Calculated properties

## Au4Pd3Y (I4/mmm, tetragonal)
DFT (PBEsol) results
DOS near EF (about ±0.2 eV): 0.539 states/eV per atom
Voigt–Reuss–Hill shear modulus: 33.99 GPa
isotropic Young's modulus in the Voigt–Reuss–Hill (VRH) scheme: 95.13 GPa
C11: 184.9 GPa
C12: 128.1 GPa
C13: 151.2 GPa